Calculated properties

Task: estimate the r²SCAN+rVV10 result for Bi2O3 (space group P213).
Answer: formation enthalpy -1.3 eV atom⁻¹
As measured, Bi2O3 (P21/c) has a formation enthalpy of -573.9 kJ/mol.

Task: estimate the r²SCAN+rVV10 result for Cs2ThBi2 (space group Ibam).
Answer: formation enthalpy -0.5 eV atom⁻¹